Calculations on Nb4InC2O [P-6m2] with DFT-r2SCAN yield a ρ of 7.962 g/cm^3, an avg. NN distance r<sub>NN</sub> of 2.304 Å, a length of lattice vector a of 3.186 Å, a lattice parameter c of 12.49 Å and a mean O-site bond distance (CN = 6) of 2.388 Å.
With MACE-MPA-0 (machine-learned potential), we obtain for Ta<sub>4</sub>NbWC<sub>3</sub> [P3m1] a polycrystalline shear modulus in the Voigt-Reuss-Hill approximation of 104.0 GPa, an aggregate Young's modulus Y (VRH) of 275.6 GPa, an elastic stiffness c11 of 438.6 GPa, an elastic stiffness c12 of 162.6 GPa, an elastic stiffness c13 of 172.3 GPa and an elastic stiffness c33 of 480.7 GPa.
Calculations on Ti<sub>6</sub>CN<sub>5</sub> [P-31m] with DFT-PBEsol yield a bulk modulus B of 288 GPa.
Calculations on Ge2BiSbSe6 [R3] with HSE06+D3(BJ) yield a ΔE<sub>f</sub> of -0.3 eV per atom.